Simulation summary

1. MoO3 (molybdic anhydride) (space group Pm-3m), vanadium-for-Mo substitution, 1-in-8 replacement: GGA-PBEsol substitutional energy 0.96 eV
2. O4SnTi (space group I-4m2): LDA calculated lowest direct bandgap 2.733 eV